First-principles data

Within r2SCAN, Na4Ag2Br5Cl in Cmmm is found to have an average electron effective mass of 0.34 m_e.
Within TPSS, Mg3Ca3Ge2O2 in Fmm2, #42 (remark: doubtful: it includes the strain energy of another functional's geometry) is found to have an energy relative to the composition-weighted average of Ca3GeO and Mg3GeO in their Imma forms of 17.86 meV atom⁻¹.
Within PET-OMat-S (machine-learned potential), Mg2NaRbAs2 in P4mm, #99 (remark: without LO-TO splitting) is found to have a maximum zone-center phonon frequency (no LO-TO splitting) of 290 cm^-1.
BiIn4 in P-3m1, #164 (-1.6% [1-100] uniaxial strain) was studied in r2SCAN, where its avg. transverse strain εT equals 0.708 %.